DFT results

Calculations on the H2O2-induced oxidation in water of the Si–Sn linkage in a SiH2(OH)–SnH3 cluster representing SiGeSn (3 further explicit waters, etchant at 1 mol/L, an alternative to the lowest path found, multistep oxidation) with ωB97M-V/SMD//B3LYP-D4 (remark: this method missed its lab check) yield a Gibbs energy barrier at 25 °C (largest rise from the reactants or any minimum reached first) of 82.4 kJ/mol.